Simulation summary

* In2PN (P-4m2): HSE06 hybrid DFT computed energy band gap 0.00 eV
* In5Sn (Cmmm): PET-OMAD-S (machine-learned potential) bulk modulus K 42 GPa